Computed values

[r2SCAN] tetragonal Pt7Ti (I4/mmm, #139): DOS at the Fermi level (SOC included) = 0.79 per eV per atom, atomisation energy per atom including spin-orbit effects = 5.57 eV atom⁻¹
[r2SCAN+U] Bi2FeSbO8 (Cmmm): DOS at the Fermi level (SOC included) = 0.22 per eV per atom
[r2SCAN+rVV10] tetragonal Bi3La (I4/mmm, #139): DOS at the Fermi level (SOC included) = 0.64 per eV per atom
[r2SCAN] rhombohedral SnPd3Sr2 (R-3m, #166): DOS at the Fermi level (SOC included) = 0.40 per eV per atom
[r2SCAN] monoclinic Ir2MgCa2 (C2/c, #15): DOS at the Fermi level (SOC included) = 0.57 per eV per atom, atomisation energy per atom including spin-orbit effects = 4.11 eV atom⁻¹
[r2SCAN] orthorhombic Pt6Ca2GeAs (Pmmn, #59): DOS at the Fermi level (SOC included) = 0.44 per eV per atom
[r2SCAN+rVV10] monoclinic V3RhTe8 (C2/m, #12): DOS at the Fermi level (SOC included) = 0.38 per eV per atom
[r2SCAN] monoclinic Ir2Ca2Ge2B (C2/m, #12): DOS at the Fermi level (SOC included) = 0.23 per eV per atom
[r2SCAN] Hf2MnNi9 (P4/mmm): DOS at the Fermi level (SOC included) = 0.39 per eV per atom, atomisation energy per atom including spin-orbit effects = 5.06 eV atom⁻¹
[r2SCAN] HfZr2Ni2Pd2As4 (Pm): DOS at the Fermi level (SOC included) = 0.13 per eV per atom
[r2SCAN] tetragonal Sn3Pd12Co (P4/mmm, #123): DOS at the Fermi level (SOC included) = 0.46 per eV per atom
[r2SCAN] monoclinic Sn3GaBa2 (Cm, #8): DOS at the Fermi level (SOC included) = 0.43 per eV per atom